According to HSE, Ca_{Y} in cubic yttrium oxide (No. 206) (charge 0, spin 1/2, on the Y site with 6 O at a mean 2.28 Å, about C1 symmetry, nucleus: Y with 6 O at 2.17 to 2.53 Å, 2.53 Å from the atom with the most spin) (remark: a lower, rearranged state exists; the isotropic part lacks core polarization) has a smallest-magnitude principal value of the ⁸⁹Y hyperfine tensor of 4.45 MHz, an yttrium-89 principal hyperfine coupling of intermediate magnitude of 10.3 MHz and a ⁸⁹Y hyperfine A-tensor eigenvalue of largest magnitude of 10.5 MHz.
At the HSE level, P on Si's site next to Y on Hf's site in HfSiO4 (I41/amd) (charge -1, spin 1/2, about C1 symmetry, nucleus: Y with 8 O at 2.22 to 2.41 Å, part of the defect, 3.79 Å from the atom with the most spin) (remark: this charge is never the stable one; the isotropic part lacks core polarization) shows a smallest-magnitude principal value of the ⁸⁹Y hyperfine tensor of -0.90 MHz, an yttrium-89 principal hyperfine coupling of intermediate magnitude of -0.93 MHz and a ⁸⁹Y hyperfine A-tensor eigenvalue of largest magnitude of -1.22 MHz.